Calculated properties

| Formula | System | Theory | Remark | Result |
|---|---|---|---|---|
| NHNH* → NHN* + H* on Pt(111) | - | rev-vdW-DF2 | this method missed its lab check | ETS − EIS, with the adsorbed reactant as initial state 0.72 eV; transition-state energy relative to the gas-phase reactant -0.90 eV |
| a-Si3N4 with an areal density of 4.3 per nm² for NH2 and 4.3 per nm² for NH | reaction N-H* + Ru(EtCp)2 → N-Ru(EtCp)* + EtCpH (Ru(EtCp)2 = bis(ethylcyclopentadienyl)ruthenium) at a full inhibitor layer of HCOOH (bound by HCOOH + NH2* → CHO2* + NH3; 4.3 per nm²), less one molecule per cell,, 1.16 nm² supercell, gas pressure 10 Pa | transition-state theory on r2SCAN+rVV10 | not checked against measurements; an unconfirmed saddle; crowded by its periodic images; its edge-sharing tetrahedra may be unusually reactive; one patch of a glass that a learned potential made; the slab has a lower form; with estimated vibrations | Arrhenius activation energy of the reaction from the adsorbed state at 250 °C 2.84 eV; log10(ν / s⁻¹) of the reaction out of the adsorbed state at 250 °C 12.9; base-10 logarithm of the unimolecular rate constant from the adsorbed state in s⁻¹ at 250 °C -14.4 |
| H interstitial near the interface between HfO2/SiO2 and Si0.75Ge0.25(001) strained to Si | 1.0 Å into the Si0.75Ge0.25 from interface 1, the upper (001) face of Si0.75Ge0.25 against SiO2, bonded to 2 Si at charge +1, bonded to 1 Si at charge -1 | r²SCAN | one site in one model; shallow levels aren't counted; probably a metastable form; its depth differs with its charge | preferred charge state in the p-type limit (Fermi level at the Si0.75Ge0.25 VBM) 1 e; stable charge state for the Fermi level at the Si0.75Ge0.25 conduction band minimum -1 e |
| polar orthorhombic (Pca21) HfO2 with B on 6.25% of the cation sites and compensating vacancies on 1.56% of the O sites | stress-free, one quasi-random Hf30B2O63 cell, lowest unconstrained path found for polarization reversal in 32 formula units | LDA | not checked against measurements | polarization switching barrier 67.7 meV per formula unit |